First-principles data

LDA predicts that a slab cut parallel to the (110) plane of ZnO (thickness ~9 Å, Ni replacing the outermost Zn atoms) has a density of states within about 0.2 eV of the Fermi level of 0.405 states/eV per atom, a spin polarisation near the Fermi level of -93.14 % and a largest spin moment on one atom of 1.441 μB. PBEsol gives a (110) slab of RuO₂ [I4₁/amd] (thickness t = 4.0 Å) a density of states within about 0.2 eV of the Fermi level of 1.316 states/eV per atom. PBEsol predicts that YMnAl [P4/nmm] has a density of states within about 0.2 eV of the Fermi level of 0.885 states/eV per atom, a spin polarisation near the Fermi level of -39.43 % and a largest spin moment on one atom of 2.330 μB. PBEsol predicts that a (100) slab of Pd₂Au₃Ag [C2/m] (thickness t = 9.3 Å) has a density of states within about 0.2 eV of the Fermi level of 0.376 states/eV per atom. PBEsol gives a (100) slab of Ni₂InSb [Pmn2₁] (thickness t = 3.8 Å) a density of states within about 0.2 eV of the Fermi level of 0.729 states/eV per atom. PBEsol predicts that TiTaAl₄ [Amm2] has a density of states within about 0.2 eV of the Fermi level of 0.422 states/eV per atom. PBE predicts that the (100) surface of AgCoAl [I4mm] (8.7 Å film) has a density of states within about 0.2 eV of the Fermi level of 0.891 states/eV per atom. PBE predicts that a (112̄0) slab of VN [P6₃/mmc] (thickness t = 6.9 Å) has a density of states within about 0.2 eV of the Fermi level of 0.697 states/eV per atom. r2SCAN+rVV10 gives a (001) slab of CoPtNi₂Si₄ [P2₁/m] (thickness t = 7.7 Å) a density of states within about 0.2 eV of the Fermi level of 0.426 states/eV per atom. PBEsol gives FeNi2Zn [Pmmm] a density of states within about 0.2 eV of the Fermi level of 0.681 states/eV per atom, a spin polarisation near the Fermi level of -49.67 % and a largest spin moment on one atom of 2.651 μB. PBE predicts that a (112̄0) slab of Ta₆C₂N [P312] (thickness t = 10.8 Å) has a density of states within about 0.2 eV of the Fermi level of 0.577 states/eV per atom. PBEsol predicts that a (100) slab of ordered W₀.₅Mo₀.₅Si₂ [C2/m] (thickness t = 11.7 Å) has a density of states within about 0.2 eV of the Fermi level of 0.390 states/eV per atom. PBE gives a (001) slab of ZrSi2-type HfSi₂ (thickness t = 5.5 Å) a density of states within about 0.2 eV of the Fermi level of 0.439 states/eV per atom. PW91 gives TiVO₄ [Cmmm] a density of states within about 0.2 eV of the Fermi level of 0.487 states/eV per atom, a spin polarisation near the Fermi level of 99.96 % and a largest spin moment on one atom of 0.950 μB. PBEsol gives a (110) film of Mo (about 9 Å thick, with W for the outermost Mo) a density of states within about 0.2 eV of the Fermi level of 0.747 states/eV per atom. PBEsol predicts that a (0001) slab of dhcp Al (thickness t = 11.7 Å) has a density of states within about 0.2 eV of the Fermi level of 0.438 states/eV per atom.